DFT results

Compound & Space group & Case & Method & Result & expt. \\
\hline
ZrS2 & - & atomically thin sheet, two monolayers in the same orientation, sulfur above zirconium & PBE+D3(BJ) & a-axis length 3.639 Å; average nearest-neighbor distance ⟨dNN⟩ 2.557 Å; z_max − z_min of the atomic positions 8.808 Å; center-to-center interlayer distance 5.892 Å & - \\
FeBr2 & - & atomically thin sheet, parallel bilayer, Br-on-Br stacking & rev-vdW-DF2 & a-axis length 3.667 Å; average nearest-neighbor distance ⟨dNN⟩ 2.601 Å; z_max − z_min of the atomic positions 9.799 Å; center-to-center interlayer distance 6.774 Å & - \\
MgSiS3 & - & atomically thin sheet & rev-vdW-DF2 & a-axis length 3.445 Å; average nearest-neighbor distance ⟨dNN⟩ 2.376 Å; z_max − z_min of the atomic positions 6.032 Å & - \\
Hf2ZrCN2 & P3m1 & - & PBEsol & a-axis length 3.223 Å; cell length c 7.883 Å; crystal density 11.43 g/cm3; average nearest-neighbor distance ⟨dNN⟩ 2.249 Å; average bond length from N to its 6 closest atoms 2.283 Å & - \\
SiSSe & - & atomically thin sheet, parallel bilayer, Se-on-Se stacking & PBE+D3(BJ) & a-axis length 3.373 Å; average nearest-neighbor distance ⟨dNN⟩ 2.372 Å; z_max − z_min of the atomic positions 8.660 Å; center-to-center interlayer distance 5.899 Å & - \\
Bi2S3 & - & atomically thin sheet & r2SCAN+D3(BJ) & a-axis length 4.005 Å; average nearest-neighbor distance ⟨dNN⟩ 2.773 Å; z_max − z_min of the atomic positions 6.619 Å & - \\
3R-MoSSe & R3m & - & PBE+D3(BJ) & a-axis length 3.216 Å; cell length c 18.39 Å; crystal density 6.258 g/cm3; average nearest-neighbor distance ⟨dNN⟩ 2.444 Å; average bond length from S to its 3 closest atoms 2.403 Å & - \\
face-centered cubic Li & - & - & r2SCAN & a-axis length 4.381 Å; crystal density 0.548 g/cm3; average nearest-neighbor distance ⟨dNN⟩ 3.098 Å; average bond length from Li to its 12 closest atoms 3.098 Å & a = 4.379 Å (fcc, 79 K), density 0.5445 g/cm³ (ccp, 78 K) \\
ZrNBr & - & atomically thin sheet, two monolayers in the same orientation, bromine above nitrogen & PBE+D3(BJ) & a-axis length 3.626 Å; average nearest-neighbor distance ⟨dNN⟩ 2.386 Å; z_max − z_min of the atomic positions 16.31 Å; center-to-center interlayer distance 9.753 Å & - \\
MoSeTe & - & sheet, two layers, turned 180°, Te over a hollow & rev-vdW-DF2 & a-axis length 3.421 Å; average nearest-neighbor distance ⟨dNN⟩ 2.607 Å; z_max − z_min of the atomic positions 10.41 Å; center-to-center interlayer distance 6.925 Å & - \\
silver subfluoride (Ag2F) & - & - & PBEsol & a-axis length 2.941 Å; cell length c 5.735 Å; crystal density 9.070 g/cm3; average nearest-neighbor distance ⟨dNN⟩ 2.451 Å; average bond length from Ag to its 3 closest atoms 2.451 Å & a = 2.989 Å (anti-CdI2 type), density 8.57 g/cm³ \\
InS & - & sheet, two layers, turned 180°, S over In & PBE+D3(BJ) & a-axis length 3.863 Å; average nearest-neighbor distance ⟨dNN⟩ 2.529 Å; z_max − z_min of the atomic positions 13.28 Å; center-to-center interlayer distance 8.106 Å & - \\